At the DFT (r2SCAN) level, a fluorine–carbon defect pair (Fᵢ–C_Si) in Si (charge -1, Cs but nearly C2v symmetry, atom: the defect's F, with 2 Si as neighbours) shows a bond angle θ(Si-F-Si) of 109 deg.

At the DFT (r2SCAN) level, a vacancy–fluorine defect pair (Vac_C–F_C) in 4H-SiC [P6₃mc] (4H polytype, charge +3, C1 symmetry, atom: the defect's F, with 2 Si as neighbours) shows a bond angle θ(Si-F-Si) of 122 deg.

According to DFT (r2SCAN), a fluorine-on-oxygen substitution (F_O) in low quartz (SiO₂) (charge +1, C1 symmetry, atom: the defect's F, with 2 Si as neighbours) has a bond angle θ(Si-F-Si) of 145 deg.